Relaxed structures from a DFT study of a Ga vacancy near the interface of Al2O3 on As-terminated In0.5Ga0.5As(001)

They can include metastable forms and reference structures, such as a clean host or a free molecule. Learned potentials proposed many of the starting structures, and made any amorphous part.

A periodic cell (Al58As56Ga23H4In24O81, charge +3), relaxed in HSE06:
246
Lattice="11.849 0 0 0 11.7451 0 -0.5169 -0.4714 31.2563" pbc="T T T"
As 7.965 2.105 0.187
As 4.126 4.723 0.166
As 8.063 7.809 0.244
As 4.362 10.607 0.313
As 10.566 4.91 0.392
H 5.215 5.761 0.4
As 0.608 6.53 0.476
As 9.55 9.739 0.599
As 2.672 0.008 1.624
In 5.737 2.953 1.61
In 5.737 8.809 1.613
Ga 8.416 0.024 1.656
Ga 2.562 5.726 1.813
In 11.643 8.653 1.845
Ga 8.934 6.036 1.879
In 11.368 3.141 2.052
As 4.179 1.352 3.107
As 7.365 4.436 3.085
As 4.12 7.245 3.051
As 9.995 1.28 3.152
As 1.501 10.177 3.157
As 7.286 10.192 3.219
As 1.471 4.188 3.348
As 10.157 7.337 3.517
Ga 8.657 2.873 4.627
In 5.718 5.809 4.624
Ga 2.869 8.684 4.664
In 5.725 11.642 4.715
In 11.687 11.636 4.662
Ga 2.859 2.753 4.763
In 11.739 5.731 4.846
Ga 8.688 8.806 4.803
As 7.325 1.409 6.114
As 4.205 4.295 6.13
As 7.282 7.277 6.135
As 1.426 1.328 6.155
As 10.037 4.267 6.151
As 1.485 7.279 6.167
As 4.139 10.177 6.157
As 10.11 10.226 6.19
Ga 8.717 -0.047 7.62
In 11.67 2.819 7.638
Ga 2.812 5.758 7.618
Ga 8.666 5.79 7.609
In 5.764 2.844 7.671
In 5.734 8.725 7.681
In 11.687 8.707 7.671
Ga 2.775 11.615 7.669
As 4.164 1.345 9.096
As 10.081 1.364 9.092
As 1.421 4.314 9.059
As 7.337 4.337 9.107
As 4.151 7.207 9.086
As 10.052 7.23 9.076
As 1.425 10.166 9.132
As 7.359 10.219 9.073
Ga 2.787 2.84 10.544
Ga 8.728 2.853 10.544
In 5.776 -0.101 10.613
In 11.666 -0.101 10.594
In 11.633 5.737 10.561
In 5.713 5.767 10.614
Ga 2.786 8.647 10.577
Ga 8.705 8.737 10.572
As 1.397 1.42 12.002
As 7.372 1.434 12.027
As 1.369 7.197 12.013
As 7.315 7.261 12.017
As 4.209 10.079 11.995
As 10.092 4.237 12.053
As 4.138 4.261 12.066
As 10.088 10.182 12.055
Ga 2.809 -0.131 13.309
Ga 8.665 5.735 13.416
Ga 8.766 0.001 13.496
Ga 2.681 5.694 13.496
In -0.18 8.675 13.534
In -0.16 2.817 13.62
In 5.799 2.858 13.578
In 5.763 8.665 13.622
As 4.147 1.264 14.804
As 1.443 10.273 14.82
As 4.023 7.134 14.942
As 9.982 7.155 14.883
As 7.413 10.296 14.905
As 10.139 1.355 15.146
As 1.393 4.274 15.148
As 7.323 4.436 15.061
Ga 8.794 8.802 16.317
Ga 2.855 8.875 16.284
In 5.627 -0.185 16.389
Ga 2.78 2.544 16.415
Ga 8.711 2.943 16.472
In 11.533 5.802 16.497
In -0.077 -0.215 16.613
In 5.524 5.729 16.586
As 0.752 7.997 17.49
As 6.582 7.986 17.502
H 8.439 0.336 17.736
As 2.138 0.591 17.791
As 7.33 1.373 17.768
As 4.583 3.5 17.763
As 10.656 9.487 17.915
As 4.684 9.61 17.871
As 10.005 4.489 18.235
H 1.085 7.711 18.939
Al 3.01 3.952 19.426
O 9.587 -0.266 19.741
O 1.409 4.641 19.771
O 6.878 5.883 19.82
Al -0.174 3.733 19.883
Al 8.634 5.685 19.943
Al 6.918 7.831 19.892
O -0.015 1.943 19.994
Al 1.562 1.042 20.086
Al 7.468 1.727 20.196
O 6.92 9.603 20.194
O 4.499 0.354 20.329
O 8.776 7.457 20.378
Al 10.401 1.006 20.508
Al 8.31 10.652 20.509
O 9.14 2.287 20.567
O 3.829 5.148 20.558
Al 5.61 10.821 20.617
O 2.741 2.506 20.705
O 6.103 2.777 20.743
Al 4.507 1.965 20.758
Al 5.48 5.735 20.868
O 7.112 0.154 20.954
Al 2.144 5.825 21.044
O 5.458 7.502 21.079
O 1.128 -0.1 21.32
O 2.638 7.518 21.363
O 11.151 3.861 21.615
O 8.752 4.905 21.563
O 0.411 6.35 21.628
Al 9.821 8.222 21.638
O -0.317 8.867 21.793
O 9.11 9.839 21.864
Al 9.359 3.287 22.038
Al 4.142 8.33 21.954
O 4.711 10.053 22.024
O 10.52 0.637 22.292
Al 1.087 7.859 22.312
Al 0.622 10.38 22.349
O 6.252 5.109 22.407
O 4.4 2.629 22.538
Al 6.176 3.309 22.488
O 2.051 4.778 22.526
Al 2.683 3.16 22.611
O 7.797 2.54 22.688
Al 0.243 4.937 22.663
Al 7.953 5.816 22.87
O 9.199 7.148 22.971
O 1.952 9.411 22.972
Al 9.724 10.808 23.196
Al -0.369 1.744 23.308
O 1.213 2.501 23.27
Al 4.741 10.978 23.603
O 10.172 2.897 23.701
O 4.11 7.723 23.665
O 5.829 0.741 23.78
O 11.37 10.563 23.835
O 8.444 -0.03 23.992
Al 7.453 1.425 23.996
O 1.236 7.374 24.035
O 3.445 0.54 24.307
O 6.083 3.188 24.348
O 8.366 4.792 24.329
O 11.44 5.2 24.348
O 7.039 6.846 24.345
O 6.107 9.981 24.349
Al 4.603 1.957 24.445
Al 2.634 8.546 24.472
O 9.009 9.364 24.502
Al 8.753 7.647 24.626
O 3.166 3.195 24.698
Al 5.331 7.157 24.778
O 0.226 1.13 24.874
Al 9.985 4.232 24.863
O 3.75 9.953 24.853
Al 7.7 10.392 24.915
Al 6.654 4.762 25.019
Al 1.59 2.253 25.19
O 4.974 5.474 25.233
Al 0.683 6.311 25.283
Al -0.147 11.287 25.399
O 7.873 1.67 25.765
Al 3.494 4.606 25.759
Al 3.024 11.323 25.812
O 2.213 5.738 25.975
O 9.513 7.018 26.01
Al 5.358 9.804 25.975
O 1.297 10.543 26.097
O 2.459 8.239 26.249
O 4.91 1.989 26.278
O 0.917 3.381 26.307
O 5.347 8.056 26.312
O 10.315 0.105 26.41
O 9.851 3.45 26.434
Al 9.476 1.681 26.566
O 7.143 10.167 26.561
O 2.393 1.074 26.67
Al 6.544 2.424 26.653
O 6.81 4.191 26.687
O 0.22 7.222 26.766
O 4.521 11.071 26.862
Al 1.004 8.986 27.043
O 3.561 3.919 27.431
Al 10.293 7.801 27.357
O 11.1 9.44 27.413
Al 2.21 6.837 27.494
Al 3.609 2.126 27.559
Al 1.065 3.695 27.979
Al 5.184 7.614 28.037
Al 10.624 11.057 28.022
Al 7.743 9.99 28.202
O 9.321 1.936 28.337
O 6.865 2.024 28.323
Al 9.678 3.697 28.259
Al 6.78 4.882 28.294
O 3.87 6.459 28.253
O 8.577 8.433 28.271
Al 1.665 0.619 28.457
O 6.607 6.625 28.453
O 1.535 5.419 28.576
O 1.753 8.365 28.605
Al 4.758 11.196 28.637
O 0.1 0.074 28.721
O 1.983 2.352 28.73
O 11.311 4.111 28.715
O 9.012 11.134 28.69
O 8.468 4.916 28.759
O 10.336 6.767 28.841
O 4.628 9.131 28.77
O 2.824 11.061 28.824
O 4.465 1.313 28.928
Al 3.781 4.828 28.973
O 6.56 11.119 28.965
Al 7.949 0.801 29.109
Al 8.445 6.837 29.107
O 5.492 4.089 29.208
Al -0.129 5.756 29.333
Al 2.942 9.381 29.423
Al 5.719 2.326 29.654
H 9.461 9.461 30.425

A periodic cell (Al58As56Ga23H4In24O81, charge +3), relaxed in HSE06:
246
Lattice="11.849 0 0 0 11.7451 0 -0.5169 -0.4714 31.2563" pbc="T T T"
As 7.96 2.116 0.19
As 4.134 4.747 0.169
As 8.062 7.815 0.233
As 10.558 4.902 0.387
H 5.235 5.768 0.421
As 0.604 6.524 0.492
As 3.375 9.541 0.59
As 9.551 9.74 0.611
In 5.699 2.939 1.618
In 5.705 8.799 1.566
As 2.525 11.614 1.62
Ga 8.416 0.026 1.659
Ga 2.575 5.747 1.838
Ga 8.91 6.013 1.869
In 11.636 8.636 1.863
In 11.348 3.131 2.052
As 4.12 1.266 3.033
As 7.334 4.416 3.095
As 4.152 7.207 3.115
As 9.971 1.28 3.167
As 7.232 10.196 3.179
As 1.461 4.175 3.335
As 1.39 10.172 3.266
As 10.122 7.311 3.513
Ga 8.621 2.857 4.632
Ga 2.819 2.697 4.732
In 5.686 5.748 4.676
Ga 2.845 8.653 4.674
In 5.672 11.628 4.7
In 11.603 11.637 4.739
In 11.711 5.702 4.84
Ga 8.63 8.764 4.782
As 7.285 1.379 6.107
As 4.162 4.218 6.14
As 7.25 7.245 6.15
As 1.396 1.315 6.176
As 10.009 4.247 6.155
As 1.45 7.25 6.171
As 4.11 10.156 6.164
As 10.028 10.185 6.204
Ga 8.662 -0.075 7.633
Ga 2.779 5.718 7.614
Ga 8.646 5.77 7.618
In 5.734 2.8 7.685
In 11.64 2.809 7.652
In 5.703 8.703 7.686
In 11.646 8.679 7.668
Ga 2.747 11.591 7.676
As 4.135 1.312 9.116
As 10.048 1.337 9.089
As 1.393 4.294 9.076
As 7.31 4.31 9.106
As 4.12 7.175 9.08
As 10.025 7.207 9.091
As 1.389 10.139 9.129
As 7.318 10.194 9.093
Ga 8.703 2.83 10.544
In 5.745 -0.127 10.635
In 11.638 -0.122 10.591
Ga 2.763 2.817 10.554
In 5.687 5.745 10.611
In 11.609 5.719 10.576
Ga 2.756 8.619 10.573
Ga 8.678 8.716 10.581
As 1.372 1.395 12.005
As 7.35 1.414 12.033
As 1.348 7.177 12.024
As 7.288 7.237 12.021
As 4.176 10.048 12.002
As 4.117 4.241 12.07
As 10.068 4.211 12.057
As 10.066 10.163 12.059
Ga 2.785 -0.153 13.315
Ga 8.645 5.715 13.416
Ga 8.748 -0.015 13.499
Ga 2.665 5.674 13.503
In -0.199 8.662 13.538
In -0.177 2.797 13.624
In 5.782 2.842 13.582
In 5.739 8.643 13.627
As 4.131 1.244 14.805
As 1.424 10.256 14.831
As 9.964 7.138 14.881
As 7.394 10.278 14.903
As 4.003 7.113 14.954
As 10.124 1.336 15.15
As 7.31 4.418 15.065
As 1.38 4.252 15.152
Ga 8.777 8.785 16.312
Ga 2.84 8.86 16.293
In 5.615 -0.199 16.391
Ga 2.769 2.523 16.42
Ga 8.702 2.927 16.472
In 11.522 5.789 16.489
In -0.091 -0.23 16.623
In 5.515 5.713 16.591
As 0.733 7.982 17.494
As 6.569 7.976 17.499
H 8.433 0.32 17.738
As 2.13 0.572 17.797
As 7.326 1.357 17.771
As 4.583 3.476 17.762
As 10.635 9.471 17.914
As 4.671 9.599 17.876
As 10.005 4.481 18.233
H 1.058 7.689 18.945
Al 3.018 3.96 19.419
O 9.604 -0.257 19.74
O 1.419 4.65 19.765
O 6.892 5.887 19.813
Al -0.165 3.743 19.88
Al 8.646 5.69 19.935
Al 6.931 7.84 19.884
O -0.002 1.954 19.995
Al 1.572 1.051 20.089
Al 7.483 1.734 20.196
O 6.934 9.615 20.179
O 4.517 0.37 20.322
O 8.785 7.464 20.373
Al 10.414 1.016 20.508
O 3.844 5.161 20.54
Al 8.324 10.661 20.504
O 9.153 2.295 20.568
Al 5.625 10.833 20.605
Al 4.524 1.984 20.742
O 2.753 2.517 20.705
O 6.123 2.79 20.74
Al 5.494 5.744 20.86
O 7.127 0.162 20.957
Al 2.161 5.84 21.03
O 5.476 7.512 21.072
O 1.138 -0.078 21.336
O 2.653 7.533 21.348
O 11.165 3.87 21.614
O 8.769 4.912 21.555
O 0.427 6.355 21.617
Al 9.827 8.233 21.634
O -0.31 8.877 21.786
Al 4.159 8.343 21.939
O 9.117 9.85 21.864
Al 9.375 3.297 22.039
O 4.727 10.068 22.014
O 10.533 0.646 22.293
Al 1.099 7.869 22.294
Al 0.626 10.392 22.349
O 6.267 5.122 22.401
O 4.418 2.646 22.533
Al 6.193 3.322 22.486
O 2.082 4.8 22.515
Al 2.701 3.176 22.598
O 7.812 2.551 22.689
Al 0.272 4.94 22.658
Al 7.969 5.822 22.859
O 9.199 7.163 22.968
O 1.962 9.424 22.955
Al 9.733 10.82 23.195
Al -0.347 1.757 23.298
O 1.218 2.552 23.266
Al 4.759 10.996 23.59
O 10.19 2.902 23.704
O 4.13 7.741 23.652
O 5.845 0.758 23.787
O 11.376 10.566 23.839
O 8.459 -0.017 23.999
Al 7.473 1.441 24.001
O 1.255 7.381 24.011
O 3.452 0.574 24.305
O 6.1 3.212 24.348
O 8.387 4.805 24.317
O -0.387 5.21 24.342
O 6.123 9.993 24.338
Al 4.622 1.98 24.447
O 7.043 6.842 24.36
Al 2.65 8.561 24.445
O 9.014 9.37 24.505
Al 8.758 7.652 24.627
O 3.183 3.21 24.702
O 0.279 1.125 24.846
Al 5.333 7.173 24.783
O 3.764 9.977 24.828
Al 10.004 4.248 24.858
Al 7.711 10.404 24.914
Al 6.67 4.798 25.011
Al 1.611 2.272 25.182
O 4.979 5.492 25.231
Al 0.701 6.33 25.268
Al -0.127 11.299 25.397
O 7.899 1.696 25.766
Al 3.507 4.622 25.761
Al 3.03 11.344 25.792
O 2.219 5.745 25.975
O 9.517 7.025 26.012
Al 5.365 9.819 25.957
O 1.324 10.555 26.079
O 2.476 8.244 26.208
O 4.935 2.008 26.278
O 0.939 3.372 26.322
O 5.351 8.08 26.316
O 10.361 0.151 26.419
O 9.873 3.48 26.437
Al 9.501 1.713 26.573
Al 6.569 2.458 26.648
O 7.146 10.194 26.56
O 2.427 1.064 26.712
O 6.828 4.225 26.679
O 0.228 7.246 26.739
O 4.512 11.069 26.853
Al 1.018 8.996 27.003
Al 10.312 7.823 27.343
O 3.577 3.941 27.436
O 11.113 9.467 27.375
Al 2.234 6.863 27.48
Al 3.634 2.149 27.561
Al 1.092 3.712 27.99
Al 10.665 11.079 28.023
Al 5.202 7.654 28.05
Al 7.769 10.02 28.196
O 9.358 1.966 28.346
O 6.903 2.06 28.318
Al 9.703 3.73 28.264
Al 6.801 4.92 28.285
O 3.891 6.49 28.25
O 8.602 8.463 28.265
O 6.628 6.661 28.447
Al 1.732 0.629 28.519
O 1.785 8.405 28.545
O 1.559 5.449 28.575
Al 4.796 11.22 28.601
O 0.173 0.038 28.73
O 11.337 4.138 28.72
O 9.042 11.165 28.678
O 2.012 2.374 28.754
O 8.489 4.95 28.75
O 10.363 6.797 28.835
O 4.659 9.172 28.804
O 4.511 1.343 28.915
Al 3.799 4.859 28.976
O 2.93 11.111 28.991
O 6.582 11.145 28.967
Al 7.985 0.837 29.113
Al 8.469 6.867 29.103
O 5.515 4.125 29.204
Al -0.104 5.785 29.339
Al 2.959 9.383 29.444
Al 5.753 2.365 29.646
H 9.465 9.474 30.439

A periodic cell (Al58As56Ga23H4In24O81, charge +2, net moment 1 μB), relaxed in HSE06:
246
Lattice="11.849 0 0 0 11.7451 0 -0.5169 -0.4714 31.2563" pbc="T T T"
As 7.936 2.106 0.21
As 4.157 4.764 0.189
As 8.075 7.805 0.24
As 10.572 4.881 0.405
H 5.26 5.794 0.398
As 3.291 9.106 0.432
As 0.609 6.517 0.5
As 9.552 9.736 0.629
As 2.458 11.194 1.316
In 5.671 8.783 1.545
Ga 8.4 0.029 1.678
In 5.686 2.965 1.761
Ga 2.603 5.787 1.855
Ga 8.929 6.007 1.874
In 11.595 8.586 1.897
In 11.4 3.148 2.095
As 4.031 1.354 3.008
As 7.379 4.449 3.115
As 9.989 1.293 3.17
As 4.18 7.214 3.176
As 1.395 10.096 3.211
As 7.168 10.23 3.181
As 1.497 4.221 3.38
As 10.083 7.303 3.546
In 5.614 0.038 4.635
Ga 8.65 2.879 4.646
Ga 2.943 2.763 4.748
In 5.734 5.769 4.714
Ga 2.855 8.675 4.693
In 11.683 11.659 4.682
Ga 8.616 8.821 4.772
In 11.73 5.737 4.854
As 1.444 1.36 6.149
As 7.305 1.395 6.111
As 4.142 10.215 6.14
As 4.189 4.297 6.212
As 10.036 4.272 6.175
As 1.462 7.28 6.204
As 7.279 7.29 6.176
As 10.068 10.233 6.169
Ga 8.697 -0.043 7.614
In 11.679 2.818 7.636
Ga 8.672 5.802 7.625
In 5.765 2.826 7.688
Ga 2.799 5.773 7.652
In 11.65 8.721 7.66
In 5.712 8.759 7.672
Ga 2.763 11.621 7.653
As 4.151 1.338 9.115
As 10.073 1.368 9.089
As 1.41 4.315 9.086
As 7.334 4.339 9.118
As 4.143 7.236 9.101
As 10.047 7.241 9.102
As 1.405 10.175 9.127
As 7.348 10.226 9.088
Ga 8.726 2.857 10.544
In 5.766 -0.098 10.621
In 11.656 -0.093 10.587
Ga 2.783 2.841 10.553
In 11.628 5.742 10.572
In 5.705 5.777 10.607
Ga 2.768 8.663 10.577
Ga 8.693 8.746 10.58
As 1.389 1.419 12.012
As 7.368 1.438 12.034
As 1.363 7.205 12.026
As 7.306 7.263 12.027
As 4.196 10.085 12.008
As 10.086 4.24 12.065
As 4.134 4.272 12.074
As 10.084 10.191 12.064
Ga 2.8 -0.127 13.318
Ga 8.659 5.739 13.42
Ga 8.762 0.007 13.498
Ga 2.678 5.703 13.501
In -0.186 8.682 13.538
In -0.163 2.82 13.622
In 5.796 2.865 13.576
In 5.752 8.668 13.622
As 4.146 1.269 14.809
As 1.441 10.275 14.836
As 9.977 7.159 14.89
As 7.409 10.297 14.907
As 4.017 7.14 14.958
As 7.321 4.437 15.069
As 10.138 1.358 15.152
As 1.392 4.276 15.155
Ga 8.793 8.807 16.318
Ga 2.85 8.877 16.302
In 5.628 -0.181 16.388
Ga 2.781 2.549 16.417
Ga 8.711 2.943 16.471
In 11.532 5.804 16.497
In -0.079 -0.211 16.619
In 5.522 5.728 16.587
As 0.744 7.998 17.502
As 6.581 7.986 17.502
H 8.443 0.336 17.738
As 2.137 0.596 17.796
As 7.334 1.373 17.77
As 4.594 3.493 17.764
As 10.651 9.492 17.923
As 4.693 9.615 17.884
As 10.01 4.486 18.238
H 1.07 7.707 18.953
Al 3.014 3.934 19.422
O 9.589 -0.266 19.75
O 1.416 4.628 19.763
O 6.891 5.869 19.811
Al -0.171 3.727 19.883
Al 8.645 5.675 19.947
Al 6.929 7.822 19.885
O -0.013 1.939 19.998
Al 1.564 1.039 20.091
Al 7.473 1.722 20.196
O 6.931 9.592 20.193
O 4.492 0.348 20.337
O 8.781 7.45 20.377
Al 10.405 1.003 20.518
O 3.837 5.137 20.549
Al 8.311 10.649 20.512
O 9.143 2.283 20.573
Al 5.606 10.808 20.589
O 2.743 2.499 20.712
O 6.106 2.769 20.745
Al 4.509 1.959 20.765
O 7.106 0.147 20.943
Al 5.489 5.72 20.854
Al 2.154 5.815 21.03
O 5.468 7.488 21.061
O 1.12 -0.104 21.32
O 2.647 7.512 21.336
O 11.154 3.855 21.616
O 8.758 4.901 21.57
O 0.417 6.339 21.598
Al 9.817 8.221 21.638
O -0.321 8.861 21.782
Al 4.155 8.319 21.93
O 9.11 9.839 21.869
Al 9.364 3.282 22.047
O 4.721 10.041 22.011
O 10.523 0.637 22.302
Al 1.091 7.853 22.276
Al 0.611 10.376 22.349
O 6.254 5.101 22.397
O 4.405 2.627 22.541
Al 6.181 3.304 22.488
O 2.06 4.777 22.518
Al 2.689 3.158 22.621
O 7.801 2.534 22.692
Al 0.251 4.935 22.653
Al 7.95 5.812 22.874
O 1.951 9.404 22.944
O 9.197 7.148 22.97
Al 9.718 10.806 23.207
Al -0.363 1.743 23.317
O 1.213 2.51 23.276
O 4.125 7.711 23.639
Al 4.755 10.971 23.59
O 10.176 2.894 23.711
O 5.833 0.736 23.787
O 11.365 10.552 23.839
O 8.445 -0.023 24.004
Al 7.454 1.435 24.015
O 1.255 7.346 23.983
O 3.441 0.549 24.306
O 6.092 3.179 24.345
O 8.366 4.786 24.332
O 11.445 5.194 24.337
O 7.035 6.845 24.327
O 6.118 9.979 24.344
Al 2.645 8.534 24.426
Al 4.611 1.953 24.456
O 9.005 9.367 24.504
Al 8.74 7.649 24.622
O 3.174 3.187 24.706
Al 5.329 7.143 24.771
O 3.757 9.95 24.82
O 0.252 1.11 24.866
Al 9.989 4.234 24.873
Al 7.701 10.399 24.928
Al 6.661 4.745 25.033
Al 1.603 2.237 25.202
O 4.98 5.461 25.233
Al 0.699 6.308 25.25
Al -0.146 11.277 25.407
O 7.879 1.673 25.783
Al 3.502 4.593 25.774
Al 3.019 11.314 25.79
O 2.211 5.716 25.961
O 9.475 7.006 26.008
Al 5.357 9.791 25.962
O 1.313 10.526 26.061
O 2.46 8.208 26.175
O 4.923 1.986 26.287
O 0.934 3.35 26.329
O 5.349 8.048 26.301
O 10.333 0.124 26.421
O 9.861 3.458 26.448
Al 9.484 1.691 26.591
O 7.136 10.171 26.57
O 2.418 1.035 26.712
Al 6.554 2.414 26.691
O 6.816 4.182 26.698
O 0.194 7.23 26.693
O 4.498 11.043 26.852
Al 0.991 8.958 26.962
Al 10.288 7.796 27.334
O 11.09 9.444 27.348
O 3.562 3.916 27.448
Al 2.225 6.832 27.467
Al 3.618 2.123 27.576
Al 1.084 3.688 28
Al 5.203 7.617 28.038
Al 10.646 11.047 28.024
O 3.884 6.46 28.228
Al 7.755 9.994 28.212
Al 9.698 3.704 28.288
Al 6.797 4.886 28.305
O 8.591 8.438 28.268
O 9.347 1.943 28.359
O 6.887 2.018 28.352
O 6.622 6.628 28.446
Al 1.73 0.587 28.544
O 1.753 8.369 28.489
O 1.537 5.433 28.56
Al 4.782 11.18 28.607
O 0.164 0.005 28.708
O 11.334 4.108 28.734
O 9.028 11.142 28.688
O 2.001 2.339 28.757
O 8.484 4.923 28.763
O 10.359 6.77 28.821
O 4.655 9.141 28.765
O 4.493 1.306 28.921
Al 3.799 4.841 28.995
O 2.922 11.055 29.012
O 6.565 11.106 28.984
Al 8.468 6.846 29.124
Al 7.978 0.811 29.157
O 5.506 4.088 29.206
Al -0.113 5.762 29.356
Al 2.946 9.301 29.406
Al 5.729 2.327 29.688
H 9.491 9.466 30.464

A periodic cell (Al58As56Ga23H4In24O81, charge +1), relaxed in HSE06:
246
Lattice="11.849 0 0 0 11.7451 0 -0.5169 -0.4714 31.2563" pbc="T T T"
As 8.014 7.798 0.143
As 7.926 2.081 0.235
As 4.115 4.719 0.194
As 0.608 6.499 0.245
As 10.613 4.808 0.272
As 1.063 0.757 0.366
H 5.205 5.753 0.437
As 9.503 9.714 0.574
In 5.187 8.915 1.017
In 11.695 2.805 1.598
In 5.654 2.982 1.625
Ga 8.36 -0.014 1.688
Ga 8.953 5.984 1.696
In 11.629 8.582 1.693
As 2.809 11.519 1.712
Ga 2.461 5.75 1.761
As 3.978 7.366 2.925
As 6.915 10.128 2.909
As 9.939 1.406 3.031
As 7.314 4.488 3.009
As 4.022 1.454 3.12
As 1.303 10.196 3.173
As 1.297 4.218 3.258
As 10.051 7.353 3.383
Ga 8.59 2.903 4.513
In 5.602 5.899 4.459
In 11.488 -0.023 4.586
Ga 2.719 8.718 4.603
Ga 8.464 8.823 4.557
In 5.611 11.655 4.583
Ga 2.699 2.883 4.715
In 11.592 5.742 4.729
As 7.229 1.419 5.997
As 4.12 4.38 6.046
As 7.173 7.301 6.032
As 9.913 10.22 6.034
As 1.318 1.351 6.081
As 9.932 4.285 6.096
As 1.348 7.277 6.091
As 4.04 10.203 6.085
Ga 8.599 -0.038 7.513
In 5.67 2.87 7.542
Ga 2.714 5.802 7.543
Ga 8.566 5.815 7.519
In 11.54 8.741 7.531
Ga 2.677 -0.102 7.582
In 11.578 2.839 7.565
In 5.639 8.752 7.586
As 4.075 1.383 9.014
As 9.979 1.37 9.011
As 1.335 4.336 8.997
As 7.237 4.349 9.027
As 4.061 7.241 9.025
As 9.953 7.259 9.003
As 1.302 10.181 9.032
As 7.262 10.237 9.011
In 5.684 -0.065 10.532
In 11.577 -0.079 10.516
Ga 2.707 2.866 10.478
Ga 8.639 2.869 10.465
In 5.626 5.786 10.538
In 11.548 5.77 10.484
Ga 2.682 8.682 10.495
Ga 8.617 8.759 10.505
As 1.32 1.435 11.943
As 4.117 10.113 11.927
As 7.294 1.45 11.974
As 4.064 4.281 12.019
As 10.014 4.256 11.985
As 1.291 7.217 11.96
As 7.236 7.271 11.963
As 10.013 10.199 12.003
Ga 2.739 -0.101 13.268
Ga 8.694 0.016 13.447
Ga 8.598 5.749 13.367
In 5.733 2.878 13.533
Ga 2.613 5.717 13.451
In 5.682 8.694 13.547
In 11.599 8.697 13.487
In 11.621 2.845 13.559
As 4.09 1.284 14.779
As 9.92 7.162 14.848
As 1.385 10.288 14.784
As 3.966 7.158 14.9
As 7.342 10.305 14.861
As 7.271 4.448 15.033
As 10.086 1.374 15.101
As 1.33 4.288 15.111
Ga 8.723 8.807 16.278
Ga 2.811 8.899 16.255
In 5.575 -0.171 16.366
Ga 2.736 2.57 16.404
Ga 8.665 2.951 16.45
In 11.476 5.816 16.475
In -0.119 -0.19 16.581
In 5.474 5.76 16.551
As 0.694 8.021 17.459
As 6.543 7.994 17.52
H 8.412 0.332 17.702
As 4.534 3.552 17.741
As 2.095 0.606 17.774
As 7.306 1.371 17.762
As 10.591 9.51 17.867
As 4.642 9.62 17.857
As 10.005 4.501 18.267
H 1.015 7.736 18.912
Al 3.024 3.966 19.48
O 9.602 -0.226 19.761
O 1.424 4.671 19.822
Al -0.147 3.75 19.918
O 6.89 5.907 19.861
Al 6.919 7.838 19.925
O 0.021 1.96 20.018
Al 8.648 5.708 19.994
Al 1.594 1.044 20.102
Al 7.499 1.73 20.195
O 6.947 9.608 20.216
O 4.529 0.336 20.34
O 8.795 7.482 20.41
Al 10.422 1.045 20.526
Al 8.346 10.661 20.532
O 9.162 2.332 20.552
O 3.843 5.157 20.614
O 2.782 2.496 20.684
O 6.127 2.775 20.728
Al 5.641 10.815 20.657
Al 4.53 1.946 20.786
Al 5.494 5.745 20.921
O 7.141 0.159 20.962
Al 2.147 5.828 21.119
O 5.46 7.509 21.134
O 1.179 -0.142 21.305
O 2.635 7.505 21.485
O 8.765 4.942 21.62
O 11.181 3.861 21.653
O 0.414 6.358 21.725
Al 9.868 8.234 21.67
O -0.277 8.869 21.883
O 9.166 9.865 21.886
Al 9.376 3.316 22.048
Al 4.146 8.307 22.062
O 4.75 10.023 22.054
O 10.54 0.712 22.303
O 6.274 5.105 22.443
Al 0.692 10.377 22.391
O 4.457 2.617 22.528
Al 6.22 3.301 22.48
Al 1.088 7.829 22.492
O 2.042 4.749 22.572
O 7.839 2.538 22.676
Al 0.241 4.942 22.737
Al 2.758 3.173 22.751
Al 7.965 5.869 22.944
O 9.303 7.146 22.991
O 1.954 9.375 23.104
Al 9.784 10.837 23.227
O 1.283 2.416 23.321
Al -0.383 1.816 23.351
Al 4.823 10.947 23.615
O 10.153 2.97 23.712
O 5.938 0.71 23.768
O 4.111 7.702 23.769
O 11.45 10.697 23.851
O 8.509 -0.011 24.023
Al 7.521 1.452 24.029
O 3.579 0.467 24.166
O 1.2 7.331 24.231
O 6.16 3.115 24.338
O 7.131 7.012 24.275
Al 4.683 1.899 24.449
O 8.364 4.834 24.419
O -0.35 5.136 24.437
O 6.148 9.975 24.407
O 9.082 9.415 24.534
O 3.272 3.244 24.64
Al 8.868 7.692 24.626
Al 2.591 8.55 24.649
Al 5.423 7.151 24.796
Al 9.997 4.244 24.948
O 3.796 9.928 24.918
O 0.06 1.337 25.007
Al 7.739 10.417 24.952
Al 6.7 4.616 25.102
Al 1.598 2.334 25.228
O 5.121 5.449 25.272
Al -0.051 -0.337 25.426
Al 0.779 6.132 25.488
Al 3.063 -0.344 25.726
O 7.982 1.625 25.82
Al 3.599 4.58 25.817
O 9.738 7.02 25.935
O 2.471 5.867 26.009
Al 5.354 9.809 26.033
O 1.407 10.674 26.031
O 2.517 1.247 26.326
O 5.017 1.87 26.267
O 1.081 3.583 26.31
O 5.379 8.051 26.33
O 2.276 8.377 26.438
O 9.908 3.417 26.501
O 10.461 0.046 26.567
Al 9.595 1.642 26.648
O 7.167 10.219 26.605
Al 6.624 2.293 26.739
O 6.845 4.058 26.743
O 4.427 11.026 26.974
O 0.342 6.648 27.209
O 3.63 3.785 27.443
Al 10.344 7.732 27.399
O 11.257 9.263 27.428
Al 3.605 1.971 27.532
Al 1.253 9.501 27.495
Al 2.285 6.926 27.572
Al 1.214 3.553 28.037
Al 5.313 7.559 28.043
Al 10.796 10.874 28.084
O 8.632 8.398 28.2
Al 7.838 9.972 28.224
Al 6.821 4.792 28.335
O 3.963 6.463 28.282
O 9.464 1.882 28.43
O 6.976 1.964 28.401
Al 9.773 3.665 28.384
O 6.708 6.544 28.376
O 0.65 11.092 28.529
O -0.396 4.087 28.646
O 1.99 2.05 28.703
O 1.844 5.193 28.7
O 9.169 11.075 28.749
Al 4.876 11.151 28.71
O 8.502 4.836 28.777
O 1.999 8.416 28.835
O 4.887 9.09 28.819
O 4.543 1.264 28.908
O 10.294 6.703 28.853
Al 3.712 4.81 28.969
Al 0.019 5.818 28.956
O 6.685 11.1 29.028
Al 8.476 6.793 29.126
Al 8.071 0.76 29.216
O 5.502 4.052 29.235
Al 1.77 0.394 29.493
O 3.199 10.924 29.515
Al 5.758 2.305 29.673
Al 3.346 9.134 29.783
H 9.42 9.512 30.418
